Computed values

r2SCAN meta-GGA run on ruthenium (space group P63/mmc, #194), Al_Ru + B_i defect complex, 96-atom host supercell finished: Al-B distance (in the most stable configuration found) = 3.31 Å
LAK with a full core hole on r2SCAN geometries run on amorphous Ga2O3 (a-Ga2O3), O atom (neighbours Ga at 1.84 Å (which has 4 O), Ga at 1.87 Å (4 O), Ga at 1.94 Å (4 O)), pristine structure from quench run 7, 1 eV line broadening, absolute energy scale set by the measured peak of ZnO (remark: such values missed their lab check; a learned potential made the glass) finished: onset of the O K-edge absorption (where the cross-section reaches 0.25 Mb) = 533.20 eV, centroid of the O K-edge absorption (over 528 to 548 eV) = 538.86 eV, peak energy of the O K-edge absorption (1st of 2 peaks) = 534.7 eV, peak energy of the O K-edge absorption (2nd of 2 peaks) = 544.4 eV
HSE06 hybrid DFT run on monoclinic ZrO2 (space group P21/c), Cl on O's site next to Mg on Zr's site, charge -2, spin 1/2, on the O site with 3 Zr at a mean 2.09 Å, about C1 symmetry, nucleus: O with 4 Zr at 2.12 to 2.29 Å, 2.12 Å from the atom with the most spin finished: principal ¹⁷O hyperfine value (smallest in size) = 6.56 MHz, principal ¹⁷O hyperfine value (middle in size) = 9.12 MHz, principal ¹⁷O hyperfine value (largest in size) = -11.9 MHz, core-polarization part of the isotropic ¹⁷O hyperfine coupling = 3.06 MHz
r2SCAN meta-GGA run on amorphous gallium-zinc oxide (1:2 Ga:Zn), Ga atom (bonded to 4 O; 3.87 Å from the defect) at an O vacancy (charge +2; the missing O was bonded to 1 Ga and 2 Zn; nearest metals Zn at 1.9 Å, Ga at 2.2 Å, Zn at 2.6 Å, Ga at 3.2 Å and Ga at 3.9 Å) (remark: such values missed their lab check; a learned potential made the glass; includes a lasting rearrangement of the glass; the sign means little, as η is near 1) finished: quadrupole coupling C_Q of ⁷¹Ga = 18.0 MHz, field-gradient asymmetry η = 0.93
r2SCAN ΔSCF on r2SCAN+rVV10 geometries run on clean α-Al2O3(0001), F atom (bonded to Ti) of intact adsorbed TiF4, areal coverage of 0.73 per square nanometer (remark: not checked against measurements; partly dissociated, with a bond stretched by over 18%) finished: initial-state part of the F 1s shift (relative to F bonded to Ti in gaseous TiF4) = -1.57 eV
rev-vdW-DF2 run on SiH3 adsorbed on Mo(321) precovered with 3.0 (CH3)3CN per nm², 1.67 nm² cell (remark: this method missed its lab check on clean surfaces; the layer has a lower arrangement that the search missed; the search may have missed a lower arrangement of the layer) finished: formation energy (against SiH4(g) and H2(g)) = -2.59 eV
r2SCAN meta-GGA run on cubic Sc2O3 (space group Ia-3), vacancy of O next to interstitial H, charge -1 (remark: leaves out electrons in basins with no nucleus) finished: Bader charge of Sc (one atom 3.0 Å from the defect's centre) = 1.65 e, Bader charge of O (one atom 3.0 Å from the defect's centre) = -1.40 e, Bader charge of Sc (mean over 2 atoms 3.1 Å from the defect's centre) = 2.07 e, Bader charge of O (mean over 2 atoms 3.6 Å from the defect's centre) = -1.39 e, Bader charge of Sc (one atom 4.6 Å from the defect's centre) = 2.07 e, Bader charge of Sc (one atom 4.8 Å from the defect's centre) = 2.07 e
RPBE on r2SCAN geometries run on boron nitride, N PKA, hexagonal BN structure, atom with 3 B neighbours, 192 atoms at 0 K, lattice from r2SCAN+rVV10, recoil direction [0.16 -1 0.84 0.47] (60° from a bond), passing 1.0 Å from the N atom 4.2 Å along the path, one run with a 24.8 eV recoil (remark: not checked against measurements) finished: potential energy over the perfect crystal's (at the trajectory's highest frame) = 18.47 eV